Simulation summary

rev-vdW-DF2 gives gaseous GaC7H17O2 in the saturated vapor over solid Ga2(mmp)2(Me)4 (molecular solid, P21/c, 2 f.u. per primitive cell, assumed isostructural with the indium analogue) (remark: this method missed its lab check on differences between like compounds; melting and decomposition are ignored; this method overstates metal-organics' vapor pressures, on average over tenfold; this functional's sublimation energies depend on the pseudopotentials) a mol. frac. at temp. where VP is 1 Torr of 0.012.
r²SCAN-D4//rev-vdW-DF2 predicts that gaseous AlC6H13O3 in the saturated vapor over solid Al2(C4H7O3)2(Me)4 (C4H7O3 has SMILES COC(=O)C(C)[O-]) (molecular solid, P21/c, 2 f.u. per primitive cell, assumed isostructural with the gallium analogue) (remark: the same calculation in rev-vdW-DF2 missed its lab check on differences between like compounds; melting and decomposition are ignored; this method overstates metal-organics' vapor pressures, on average over tenfold) has a mol. frac. at temp. where VP is 1 Torr of 0.0072.
PBE0-D4//rev-vdW-DF2 gives gaseous Ga2(C8H15N2)2(Et)4 in the saturated vapor over solid Ga2(C8H15N2)2(Et)4 (C8H15N2 has SMILES CCC(C)N=C1CCC[N-]1) (molecular solid, P21/c, 2 f.u. per primitive cell, assumed isostructural with the aluminum analogue) (remark: the same calculation in rev-vdW-DF2 missed its lab check on differences between like compounds; melting and decomposition are ignored; this method overstates metal-organics' vapor pressures, on average over tenfold) a mol. frac. at temp. where VP is 1 Torr of 0.00035.
r²SCAN-D4//rev-vdW-DF2 predicts that gaseous Ga2(NHtBu)2Cl4 in the saturated vapor over solid Ga2(NHtBu)2Cl4 (molecular crystal, space group P21/c, 2 formula units per primitive cell) (remark: the same calculation in rev-vdW-DF2 missed its lab check on differences between like compounds; melting and decomposition are ignored; this method overstates metal-organics' vapor pressures, on average over tenfold; a very soft mode may overstate the entropy and pressure) has a mol. frac. at temp. where VP is 1 Torr of 1.
rev-vdW-DF2 gives gaseous Sb2Cl10 in the saturated vapor over solid Sb2Cl10 (SMILES [Cl][Sb-]1([Cl])([Cl])([Cl])[Cl+][Sb-]([Cl])([Cl])([Cl])([Cl])[Cl+]1) (molecular crystal, space group P21/c, 4 formula units per primitive cell) (remark: this method missed its lab check on differences between like compounds; melting and decomposition are ignored; this functional's sublimation energies depend on the pseudopotentials) a mol. frac. at temp. where VP is 1 Torr of 4.3e-07.
PBE0-D4//rev-vdW-DF2 gives gaseous Zn2(C10H24N3O)2(Et)2 in the saturated vapor over solid Zn2(C10H24N3O)2(Et)2 (C10H24N3O has SMILES CN(C)CC([O-])(CN(C)C)CN(C)C) (P-1 phase, molecular solid, 1 formula unit in each primitive cell) (remark: the same calculation in rev-vdW-DF2 missed its lab check on differences between like compounds; melting and decomposition are ignored; this method overstates metal-organics' vapor pressures, on average over tenfold) a mol. frac. at temp. where VP is 1 Torr of 0.22.
r²SCAN-D4//rev-vdW-DF2 gives gaseous Ga2(C4H7O3)2(Me)4 in the saturated vapor over solid Ga2(C4H7O3)2(Me)4 (C4H7O3 has SMILES COC(=O)C(C)[O-]) (molecular crystal, space group P21/c, 2 formula units per primitive cell) (remark: the same calculation in rev-vdW-DF2 missed its lab check on differences between like compounds; melting and decomposition are ignored; this method overstates metal-organics' vapor pressures, on average over tenfold) a mol. frac. at temp. where VP is 1 Torr of 0.97.
PBE0-D4//rev-vdW-DF2 gives gaseous AlC4Cl2H10N in the saturated vapor over solid Al2(NHtBu)2Cl4 (molecular crystal, space group P21/c, 2 formula units per primitive cell, hypothetical packing copied from the Ga analogue) (remark: the same calculation in rev-vdW-DF2 missed its lab check on differences between like compounds; melting and decomposition are ignored; this method overstates metal-organics' vapor pressures, on average over tenfold; a very soft mode may overstate the entropy and pressure) a mol. frac. at temp. where VP is 1 Torr of 1.9e-14.
r²SCAN-D4//rev-vdW-DF2 gives gaseous AlC4Cl2H10NO in the saturated vapor over solid Al2(dmae)2Cl4 (molecular crystal, space group P21/c, 2 formula units per primitive cell, hypothetical packing copied from the Ga analogue) (remark: the same calculation in rev-vdW-DF2 missed its lab check on differences between like compounds; melting and decomposition are ignored; this method overstates metal-organics' vapor pressures, on average over tenfold) a mol. frac. at temp. where VP is 1 Torr of 0.00037.
rev-vdW-DF2 predicts that gaseous Ga2(C2H6NO)2(Me)4 in the saturated vapor over solid Ga2(C2H6NO)2(Me)4 (C2H6NO has SMILES CN(C)[O-]) (molecular crystal, space group P21/c, 2 formula units per primitive cell) (remark: this method missed its lab check on differences between like compounds; melting and decomposition are ignored; this method overstates metal-organics' vapor pressures, on average over tenfold; this functional's sublimation energies depend on the pseudopotentials) has a mol. frac. at temp. where VP is 1 Torr of 1.
r²SCAN+rVV10//rev-vdW-DF2 predicts that gaseous InC8H18NO in the saturated vapor over solid In2(C6H12NO)2(Me)4 (C6H12NO has SMILES CC([O-])=NC(C)(C)C) (molecular crystal, space group P-1, hypothetical packing copied from the Al analogue) (remark: the same calculation in rev-vdW-DF2 missed its lab check on differences between like compounds; melting and decomposition are ignored) has a mol. frac. at temp. where VP is 1 Torr of 0.50.
r²SCAN+rVV10//rev-vdW-DF2 gives gaseous Ta2Cl10 in the saturated vapor over solid Ta2Cl10 (molecular crystal, space group C2/m, 3 formula units per primitive cell) (remark: the same calculation in rev-vdW-DF2 missed its lab check on differences between like compounds; melting and decomposition are ignored) a mol. frac. at temp. where VP is 1 Torr of 0.00033.